DFT results

With ωB97M-V/SMD//B3LYP-D4, we obtain for the transition state in the aqueous cleavage of the Ge-Ge bond of GeH(GeH3)(SiH3)-GeH3 (a cluster model of SiGe) by HF2⁻ (3 further explicit waters, etchant at 1 mol/L, direct path with no adduct; at this point: Ge-F forms, Ge-Ge breaks and H transfer) a Wiberg bond order (WBO) of the germanium–germanium bond to the leaving group of 0.08, an IAO atomic charge at the Ge centre of 0.52 e, an IAO partial charge of the leaving germanium atom of -0.22 e and a Wiberg index for the partially formed Ge-F bond of 0.52.
Calculations on the transition state in the aqueous cleavage of the Ge-Ge bond of GeH2(GeH3)-GeH3 (a cluster model of germanium) by HF with H3O⁺ (3 further explicit waters, etchant at 1 mol/L, its parts already together, direct path with no adduct; at this point: Ge-F forms, Ge-Ge breaks and 3 H transfers) with ωB97M-V/SMD//B3LYP-D4 yield a Wiberg bond order (WBO) of the germanium–germanium bond to the leaving group of 0.15, an IAO atomic charge at the Ge centre of 0.67 e, an IAO partial charge of the leaving germanium atom of -0.22 e and a Wiberg index for the partially formed Ge-F bond of 0.49.